C_O-H complex near the a-Al2O3/a-InGaZnO4 interface, within non-crystalline InGaZnO4, 3.5 Å from interface no. 2; DFT (r2SCAN) (remark: one site in one model; a nearby site is lower; a lower state of another sort isn't counted; includes a wider rearrangement of the stack; an unsure charge correction; not checked against measurements); binding energy (positive if bound) relative to a free H atom (charge +4 before and after) 1.14 eV
Sb on Si's site with added H near the interface of nitrided SiO2 on the polar faces of 4H-SiC, 3.1 Å into the 4H-SiC from interface 1, the Si face, (0001), of 4H-SiC against nitrided SiO2; hybrid DFT (HSE06) (remark: one site in one model; its depth differs with its charge; not checked against measurements); binding energy (positive if bound) relative to a free H atom (charge +1 before and after) 1.71 eV; binding energy (positive if bound) relative to a free H atom (charge 0 before and after) 3.65 eV; binding energy (positive if bound) relative to a free H atom (Fermi level at the VBM of 4H-SiC) 2.88 eV; binding energy (positive if bound) relative to a free H atom (Fermi level at mid-gap of 4H-SiC) 2.25 eV; binding energy (positive if bound) relative to a free H atom (Fermi level at the CBM of 4H-SiC) 3.58 eV
an N vacancy with added H near the interface of Si3N4 on the polar faces of GaN, 1.4 Å into the amorphous Si3N4 from interface 2, the N face, (000-1), of GaN against Si3N4; HISS (remark: one site in one model; not checked against measurements); binding energy (positive if bound) relative to a free H atom (charge 0 before and after) 3.76 eV; binding energy (positive if bound) relative to a free H atom (Fermi level at the CBM of GaN) 2.28 eV
As on Ga's site with added H near the interface of Al2O3 on cation-terminated In0.5Ga0.5As(001), 0.6 Å below interface 1 on the In0.5Ga0.5As side, top Al2O3/cation-terminated In0.5Ga0.5As(001) interface; DFT (r2SCAN) (remark: one site in one model; the passivant doesn't stay bonded at the defect; not checked against measurements); binding energy (positive if bound) relative to a free H atom (charge +2 before and after) 1.72 eV; binding energy (positive if bound) relative to a free H atom (charge 0 before and after) 1.96 eV
V_N + H near the SiO2/GaN(1-100) interface, d_int = 0.5 Å (in GaN, from interface #1); HISS (remark: one site in one model; includes a wider rearrangement of the stack; not checked against measurements); binding energy (positive if bound) relative to a free H atom (charge -2 before and after) 2.85 eV; binding energy (positive if bound) relative to a free H atom (Fermi level at the CBM of GaN) 2.26 eV